Simulation summary

Crystal  Space group  Method  Largest phonon wavenumber at the r2SCAN level [cm⁻¹]  min. cell-doubling phonon freq. (r2SCAN, imaginary as negative) [cm⁻¹]  top-to-bottom frequency ratio of the lowest-lying gap in the r2SCAN phonon spectrum (set to 1 in the absence of a gap)
InAlN2  Pna21, orthorhombic  r2SCAN, harmonic  801  85  1.40